| compound | space group | system | method | remark | result |
|---|---|---|---|---|---|
| YNbN2 | R-3m | - | r²SCAN | - | formation energy -1.57 eV per atom |
| Ga2BAs3 | I-4m2 | - | r²SCAN | - | volume 19.5 Å³ per atom |
| GeO4V | I-4 | uniaxially strained by -2% along [001] | HISS | - | largest spin moment on one atom 0.799 μB; energy relative to the unstrained cell 1.159 meV/atom; uniaxial stress, positive in tension -0.959 GPa |
| Cd2SnSe3S | Cm | - | r²SCAN | - | highest zone-centre vibration of the computed cell 328.4 cm⁻¹; energy of mixing from Cd2SnSe4 and Cd2SnS4 in the I-42m structure 1.583 meV/atom |
| SiVZr | P4/nmm | - | PBEsol+DMFT | - | theoretical band gap 0.00 eV |
| AgF6Na | R-3 | - | r²SCAN | - | formation energy -1.44 eV per atom |
| LaNiPtSn | R3m | - | PBEsol | - | elastic Debye temperature 217.9 K |
| K2Li2SSe | P4mm | - | PET-MAD-S 1.6 (machine-learned potential) | - | volume 23.0 Å³ per atom |
| P-AlCTi3 | - | ε = +2.25% along [110], all other strain components zero | PBEsol | - | lowest optical phonon at the zone centre (negative if imaginary) 217.9 cm⁻¹ |
| Al3Ga3S3Se2Te | P31m | - | r2SCAN+D3(BJ) | without LO-TO splitting | highest zone-center phonon frequency 427 cm⁻¹ |
| Ru2Sc3Zn | P4/mmm | - | PET-OMat-S (machine-learned potential) | - | shear modulus (Hill average) 45.90 GPa; Young's modulus (Hill average) 119.7 GPa; elastic constant C11 187.8 GPa; elastic constant C12 73.45 GPa; elastic constant C13 63.98 GPa; elastic constant C33 147.1 GPa |
| IrNaSSe | Cm | - | LDA | doubtful: it includes the strain energy of another functional's geometry | energy of mixing from NaIrS2 and NaIrSe2 in the R-3m structure 9.538 meV/atom |